{"compound": "Ni₅Zn₄Si₂", "space_group": "Immm", "method": "r2SCAN", "volume [Å³ per atom]": 12}
{"compound": "Hg4P2Se3", "space_group": "P2221", "method": "r2SCAN", "density [g/cm³]": 7.57, "energy above competing phases [meV/atom]": 51, "cohesive energy [eV/atom]": 1.93}
{"compound": "Zn9C8H12Cl18", "space_group": "C2", "system": "(203) surface", "method": "r2SCAN", "surface energy [J/m²]": 0.2}
{"compound": "GaCr₂RhO₆", "space_group": "C2/c", "method": "HSE06", "magnetic moment [μB per atom]": 0.0}
{"compound": "InSbO2F4", "space_group": "P21/c", "system": "(100) surface", "method": "r2SCAN+rVV10", "remark": "from the mean of two faces 1.8 eV apart", "semilocal ionisation energy [eV]": 7.96, "semilocal electron affinity [eV]": 5.95}
{"compound": "1T-SnS₂", "method": "HSE06+D3", "magnetic moment [μB per atom]": 0.0}
{"compound": "Ag8MnGa7O8S8", "space_group": "P1", "method": "r2SCANh", "formation energy [eV per atom]": -1.0}
{"compound": "Mg₂InSbO₆", "space_group": "R3", "method": "HSE06", "computed least direct gap [eV]": 4.17}
{"compound": "Ga₁₂SbAs₄P₇", "space_group": "Cm", "method": "HSE06", "computed band gap [eV]": 1.3}
{"compound": "CuZn2AlS4", "space_group": "I-42m", "system": "(102) surface, slab: large", "method": "the study of adsorption in HSE06+D4 (starting from r2SCAN's structures)", "adsorption energy of CO by HSE06+D4 [eV]": -0.71}
{"compound": "alpha-Zn₂V₂O₇", "method": "r2SCAN+rVV10", "formation energy [eV per atom]": -2.3}
{"compound": "KW₂O₄F₅(001) surface", "space_group": "P2/c", "method": "HSE06, as a correction to r2SCAN+rVV10", "ionisation energy by HSE06 [eV]": 10.31, "electron affinity by HSE06 at the most stable face [eV]": 5.89}